With r2SCAN, we obtain for Ba2Au6ZnSn (C2/m) an EFG V$_{zz}$ (Ba) of 2.27 ×10²¹ V/m², a Ba-site field-gradient asymmetry parameter of 0.34, an unsigned quadrupole coupling constant (QCC) of Ba of 12.9 MHz, a highest zero-field quadrupole resonance frequency of the Ba nuclei of 6.60 MHz, an EFG V$_{zz}$ (Zn) of -5.53 ×10²¹ V/m² and a Zn-site field-gradient asymmetry parameter of 0.81.
Calculations on SrAl$_2$SnS$_6$ (C2/c, #15) with r2SCAN+rVV10 yield an EFG V$_{zz}$ (Sr) of 3.58 ×10²¹ V/m², a Sr-site field-gradient asymmetry parameter of 0.34, an unsigned quadrupole coupling constant (QCC) of Sr of 26.4 MHz, a highest zero-field quadrupole resonance frequency of the Sr nuclei of 4.36 MHz, an EFG V$_{zz}$ (Al) of 0.41 ×10²¹ V/m² and an Al-site field-gradient asymmetry parameter of 0.67.